Calculated properties

formation of NiH(SiH3)(PF3)3 from Ni(PF3)3 and SiH4 by gas-phase oxidative addition; ωB97X-D3(BJ); first reactant's Hirshfeld charge on nickel -0.19 e; length of the reacting Si–H bond in the second reactant 1.48 Å; MBO(Si–H) for the reacting bond in the second reactant 0.96; Hirshfeld charge on Si in the second reactant 0.29 e
formation of Ni(C2H5)I(CO)3 from Ni(CO)3 and CH3CH2I by gas-phase oxidative addition; ωB97X-D3(BJ); first reactant's Hirshfeld charge on nickel -0.04 e; length of the reacting C–I bond in the second reactant 2.13 Å; MBO(C–I) for the reacting bond in the second reactant 1.03; q_Hirshfeld(C) at the reaction site in reactant 2 -0.08 e